Simulation summary

[r2SCAN meta-GGA] In5 Sb5 Sn24 in F-43m, #216: average volume per atom = 40.6 A^3/atom